With HSE06 on r²SCAN geometries, we obtain for substitutional Cu on the Si site at the C core of the vacancy Frank partial in hexagonal SiC in P63mc (4H polytype, b = 1/4[0001], ξ along ⟨11-20⟩, faulted (0001) plane, lowest-energy core among those searched, 12.3 Å line length per defect) (remark: the same calculation in r2SCAN missed its lab check in Si; the clean core has a lower form, which was corrected for; the core shifts or is rebuilt, so it depends on the defects' spacing) an E_b to the dislocation (q = -1, E_b > 0 attractive) of 2.90 eV and an E_b to the dislocation (q = +1, E_b > 0 attractive) of 4.50 eV.
Calculations on W_Si at the 60° perfect dislocation in cubic Si in Fd-3m (Burgers vector 1/2⟨110⟩, line along ⟨110⟩, glide plane (111), core structure: glide set, with a 5/7 ring and its core atoms paired along the line, one defect per 15.4 Å of line) with HSE06 on r²SCAN geometries (remark: the same calculation in r2SCAN missed its lab check) yield a dislocation binding energy for a Fermi level 0.23 eV above the valence band maximum, positive if attractive of 1.44 eV and a dislocation binding energy for a Fermi level 0.73 eV above the valence band maximum, positive if attractive of 1.11 eV.